Calculated properties

1. lanthanum copper oxide (LaCu2O4) (I4_1/a), substitutional mercury on the copper site, 1 out of 8: GGA-PBEsol average DOS within approximately ±0.4 eV of the Fermi level 0.349 states/eV per atom, DOS spin polarization near EF 9.87 %, total spin magnetic moment of the cell 2.726 Bohr magnetons, largest local spin magnetic moment μ_spin 0.369 Bohr magnetons
2. cesium potassium nickel oxide (Cs3KNiO4) (Cm): r²SCAN largest local spin magnetic moment μ_spin 0.954 Bohr magnetons, mixing enthalpy with respect to C2/m Cs4NiO4 and C2/m K4NiO4 10.22 meV per atom
3. Pd13In3 (Amm2), neutral Pd vacancy (site 4 of 7), 32-atom cell: GAM average DOS within approximately ±0.4 eV of the Fermi level 0.777 states/eV per atom
4. ordered PtS1.5Se0.5 (P2/m), nanosheet, 2 ML: rVV10 E_vac − E_VBM 5.63 eV
5. stannite Ag2CdGeSe4 (I-42m), Zn substituting for Ag, 1 in 8: GGA-PBEsol calculated gap between the highest occupied and lowest unoccupied levels 0.000 eV
6. Fe-Pd compound Fe5Pd7 (C2/m), (100) slab, t_film = 13.2 Å: GGA-PBEsol surface energy γ 2.36 J/m^2
7. PdCu5 (Cmmm), (100) surface, 3.7 Å film: HSE (remark: doubtful: it includes the strain energy of another functional's geometry) surface energy γ 1.45 J/m^2
8. ordered Al2Te0.5S2.5 (Imm2): HSE formation energy -1.08 eV per atom
9. Ti3Mo2Ni (P4/mmm), neutral Ni vacancy, 24-atom cell: HSE average DOS within approximately ±0.4 eV of the Fermi level 0.940 states/eV per atom
10. Sc-Zr-Ag compound Sc2Zr2Ag (I4/mmm), (110) slab, t_film = 6.7 Å: SevenNet-l3i5 (machine-learned potential) surface energy γ 0.84 J/m^2
11. WIr3Co2 (C2/m), (110) surface, 5.1 Å film: HSE net magnetic moment μ 0.82 Bohr magnetons per atom
12. MoTiS2Te2 (P-6m2): rev-vdW-DF2 average DOS within approximately ±0.4 eV of the Fermi level 0.632 states/eV per atom, DOS spin polarization near EF 8.74 %, largest local spin magnetic moment μ_spin 0.177 Bohr magnetons